First-principles data

BaSrCa2O2Se2 (P3m1)
functional: GGA-PBEsol
formation energy: -2.30 eV per atom

tetragonal AgScGeS$_{4}$ (No. 82)
functional: LDA
remark: doubtful: it relaxed to a cell whose proportions differ from the given one's by over 8%
formation energy: -0.87 eV per atom

trigonal Ba$_{2}$PbS$_{3}$ (No. 164)
functional: GGA-PBEsol
formation energy: -1.61 eV per atom

tetragonal Ga$_{6}$AlAs$_{7}$ (No. 119)
functional: LDA
remark: doubtful: it includes the strain energy of another functional's geometry
formation energy: -0.35 eV per atom